TaNbB (Cmcm); DFT-r2SCAN; bulk modulus: 238 GPa
Ra2TeSe2 (I4/mmm); r2SCAN+rVV10; formation energy: -1.80 eV/atom
O12OsSc6 (R-3, #148); DFT-r2SCAN; mean Bader charge (Sc): 2.11 e; mean Bader charge (Os): 2.61 e; mean Bader charge (O): -1.27 e
Cs2HPO4·2H2O (P21/c); r2SCAN shifted to the HSE06 gap; onset of direct absorption at 1 per μm: 7.66 eV; calculated onset above band gap: 1.13 eV; onset of direct absorption at 10 per μm: 8.32 eV; direct absorption at 589 nm: 0.00 per μm; efficiency of an ideal solar cell 0.5 μm thick by direct absorption: 0.0 %
KP5 (Pmc21, #26); r2SCAN+rVV10; formation energy: -0.30 eV/atom
CuEuS3Tm (Cmcm, #63); DFT-r2SCAN; mean Bader basin volume (Eu): 19.8 Å³; mean Bader basin volume (Tm): 13.9 Å³; mean Bader basin volume (Cu): 12.7 Å³; mean Bader basin volume (S): 26.0 Å³
Cu2PuS5Sr2 (C2/m, #12); DFT-HSE06; calculated band gap: 0.65 eV
FNa2O2Rh (P-3m1, #164); DFT-HSE06; calculated least direct gap: 3.49 eV; calculated band gap with spin-orbit coupling: 3.34 eV